Simulation summary

formula, space group, theory, result
CaMn4Sn6, I-42m, r2SCAN, states at the Fermi level per eV per atom of its element (Ca 3d) 0.25; states at the Fermi level per eV per atom of its element (Mn 3d) 0.63; states at the Fermi level per eV per atom of its element (Sn 5s) 0.047; states at the Fermi level per eV per atom of its element (Sn 5p) 0.26
BaRh2IrGa4 intermetallic, R-3m, r2SCAN, states at the Fermi level per eV per atom of its element (Ba 5d) 0.77; states at the Fermi level per eV per atom of its element (Rh 4d) 0.46; states at the Fermi level per eV per atom of its element (Ir 5d) 0.37; states at the Fermi level per eV per atom of its element (Ga 4s) 0.022; states at the Fermi level per eV per atom of its element (Ga 4p) 0.23
Ca2RhAl3 intermetallic, P6_3/mmc, r2SCAN, states at the Fermi level per eV per atom of its element (Ca 3d) 0.35; states at the Fermi level per eV per atom of its element (Rh 4d) 0.40; states at the Fermi level per eV per atom of its element (Al 3p) 0.50
Sr2PdAuAs2 (strontium palladium gold arsenide), P-6m2, r2SCAN, states at the Fermi level per eV per atom of its element (Sr 4d) 0.094; states at the Fermi level per eV per atom of its element (Pd 4d) 0.24; states at the Fermi level per eV per atom of its element (Au 5d) 0.066; states at the Fermi level per eV per atom of its element (As 4s) 0.017; states at the Fermi level per eV per atom of its element (As 4p) 0.26
ScTi3Fe8, R3m, r2SCAN, states at the Fermi level per eV per atom of its element (Sc 3d) 0.28; states at the Fermi level per eV per atom of its element (Ti 3d) 0.54; states at the Fermi level per eV per atom of its element (Fe 3d) 0.40
La3InAl intermetallic, Cmcm, r2SCAN, states at the Fermi level per eV per atom of its element (La 5d) 0.51; states at the Fermi level per eV per atom of its element (La 4f) 0.085; states at the Fermi level per eV per atom of its element (In 5s) 0.044; states at the Fermi level per eV per atom of its element (In 5p) 0.35; states at the Fermi level per eV per atom of its element (Al 3p) 0.39
Sr4InGa3, Pmm2, r2SCAN, states at the Fermi level per eV per atom of its element (Sr 4d) 0.54; states at the Fermi level per eV per atom of its element (In 5s) 0.018; states at the Fermi level per eV per atom of its element (In 5p) 0.80; states at the Fermi level per eV per atom of its element (Ga 4s) 0.015; states at the Fermi level per eV per atom of its element (Ga 4p) 0.81
NbCrNi intermetallic, Amm2, r2SCAN, states at the Fermi level per eV per atom of its element (Nb 4d) 1.10; states at the Fermi level per eV per atom of its element (Cr 3d) 0.75; states at the Fermi level per eV per atom of its element (Ni 3d) 0.69
HfRuGa intermetallic, P-62m, r2SCAN, states at the Fermi level per eV per atom of its element (Hf 5d) 0.79; states at the Fermi level per eV per atom of its element (Ru 4d) 0.54; states at the Fermi level per eV per atom of its element (Ga 4s) 0.034; states at the Fermi level per eV per atom of its element (Ga 4p) 0.50
Mn2AsTe, P-6m2, r2SCAN, states at the Fermi level per eV per atom of its element (Mn 3d) 0.29; states at the Fermi level per eV per atom of its element (As 4s) 0.010; states at the Fermi level per eV per atom of its element (As 4p) 0.52; states at the Fermi level per eV per atom of its element (Te 5s) 0.009; states at the Fermi level per eV per atom of its element (Te 5p) 0.37
Pd2GaTe3 (palladium gallium telluride), P-3m1, r2SCAN+rVV10, states at the Fermi level per eV per atom of its element (Pd 4d) 0.21; states at the Fermi level per eV per atom of its element (Ga 4s) 0.096; states at the Fermi level per eV per atom of its element (Ga 4p) 0.32; states at the Fermi level per eV per atom of its element (Te 5s) 0.032; states at the Fermi level per eV per atom of its element (Te 5p) 0.28
Cu3Ag intermetallic, P2_1/m, r2SCAN, states at the Fermi level per eV per atom of its element (Cu 3d) 0.092; states at the Fermi level per eV per atom of its element (Ag 4d) 0.047